First-principles data

Formula, Symmetry, Case, Method, Remark, Frequency of the lowest Γ-point optical mode (negative values denote imaginary frequencies) [cm⁻¹]
Al2CuPSe2, I-4m2, -, PBEsol, -, 64.09
Ag3Ti2, Cmcm, -, EAM (force field), -, 70.70
Au2Ba2F2STe, P4mm, -, PET-MAD-S 1.6 (machine-learned potential), -, -67.49
Ag2Cu2Zn, R-3m, -, PBEsol, -, 50.25
Au2GaY4Zn, R-3m, -, PET-OMat-S (machine-learned potential), -, 38.05
CoO6PPb2, Fm-3m, -, r²SCAN, "doubtful: the run may have ended in a false, metastable or unconverged electronic or spin state", -792.6
Al8CoPt3Ru4, I4/mmm, -, PET-OMat-S (machine-learned potential), -, 101.7
Cr3Fe, Pm-3n, -, MEAM (force field), -, 132.4
CrRu8, I4/mmm, -, HSE03, -, 109.7
F8SbTl, Amm2, -, PET-MAD-S 1.6 (machine-learned potential), -, 19.60
InNV2, P63/mmc, -, SevenNet-0 (machine-learned potential), -, 45.05
Ag3InAl2Se6, I-42d, -, MACE-MPA-0 (machine-learned potential), -, 23.58
UNi5, F-43m, "+3% biaxial strain in the (001) plane, other dimensions held", MACE-MPA-0 (machine-learned potential), -, 63.58
Ba2MoO5, I4mm, -, MACE-MPA-0+D3(BJ) (machine-learned potential), -, 56.58
Ti4ZrC2Se, P-6m2, -, PET-MAD-S 1.6 (machine-learned potential), -, 38.18
CuInSn8, C222, -, PET-OMat-S (machine-learned potential), -, -25.48